Calculated properties

1. Cu2 Ir1 Na3 O6 in C2/m: r2SCAN electron density of states mass 3.1 m_e, effective density of conduction states at 300 K 1.4e+20 per cm³, distance to the next conduction band of its spin 0.20 eV, hole mass 1.9 m_e, hole density of states mass 4.9 m_e, effective density of valence states at 300 K 2.7e+20 per cm³
2. Fr2AgCmBr6 in Fm-3m: r²SCAN+rVV10 formation energy -1.8 eV per atom
3. LaIrGe3 in I4mm: r2SCAN bulk modulus 112 GPa
4. PaSc2Os3 in P-3m1: r2SCAN states at the Fermi level per eV per atom of its element (Pa 6d) 0.16, states at the Fermi level per eV per atom of its element (Pa 5f) 0.21, states at the Fermi level per eV per atom of its element (Sc 3d) 0.11, states at the Fermi level per eV per atom of its element (Os 5d) 0.26
5. Br5 Fr1 K4 in Immm: HSE06 calculated least direct gap 5.28 eV, calculated band gap with spin-orbit coupling 5.05 eV, calculated least direct gap with spin-orbit coupling 5.11 eV
6. Al8 Fe4 Sr1 in I4/mmm: r2SCAN net magnetic moment 0.6 μB per atom
7. Na4 P4 Sr3 in Immm: r2SCAN formation energy -0.8 eV per atom
8. Ag5Au in P-62m: r2SCAN plasma frequency 8.08 eV, rms Fermi velocity 12.9 ×10⁵ m/s, resistivity times mean free path 9.91 ×10⁻¹⁶ Ω m², lowest plasma frequency 7.92 eV, highest plasma frequency 8.15 eV, resistivity times mean free path along best axis 9.65 ×10⁻¹⁶ Ω m²
9. Ca2 Ga1 Pd5 Zn2 in P4/mbm: r2SCAN electrons per atom (filled shells, Pd 4d) 9.5, band centre from the Fermi level (filled shells, Pd 4d) -3.04 eV, electrons per atom (filled shells, Zn 3d) 10, band centre from the Fermi level (filled shells, Zn 3d) -7.48 eV, electrons per atom (filled shells, Ga 4s) 1.3, band centre from the Fermi level (filled shells, Ga 4s) -6.50 eV
10. Ag2 Br6 Sb1 in Pnnm: r²SCAN+rVV10 field gradient Vzz (Ag) -1.96 ×10²¹ V/m², field gradient's asymmetry (Ag) 0.38, field gradient Vzz (Sb) -1.87 ×10²¹ V/m², field gradient's asymmetry (Sb) 0.44, quadrupole coupling size (Sb) 24.6 MHz, highest NQR line (Sb) 7.13 MHz
11. O4 Pu1 Ra1 in Pbcm: r²SCAN+U sizes of spin moments (with spin-orbit coupling, Pu) 1.73 μB, net spin moment (with spin-orbit coupling) 1.89 μB per formula unit
12. Y6GaAs2 in P-62m: r²SCAN+rVV10 calculated band gap 0.0 eV
13. CsTlRuF6 in Imm2: HSE06 calculated least direct gap 2.53 eV
14. Nd1 P5 in P21/m: r2SCAN nearest neighbours (P–P) 2.16 Å, nearest neighbours (Nd–P) 3.04 Å
15. Cu2 Mg1 O4 in Cmcm: r2SCAN nearest neighbours (Cu–O) 1.91 Å, nearest neighbours (Mg–O) 2.00 Å
16. Bi2 Pd3 S2 in C2/m: r2SCAN mean Bader charge (Pd) -0.09 e, mean Bader charge (Bi) 0.67 e, mean Bader charge (S) -0.54 e